First-principles data

At the DFT (PBEsol) level, Sr2NbO4 [I4/mmm] shows a density of electronic states g(E) within roughly 0.2 eV on either side of the Fermi level of 0.399 states/eV per atom.
According to vdW-DF3-opt2, In$_{3}$BN$_{4}$ [P$\bar{4}$3m, cubic] (at a pressure of 9 GPa) has a density of electronic states g(E) within roughly 0.2 eV on either side of the Fermi level of 0.040 states/eV per atom.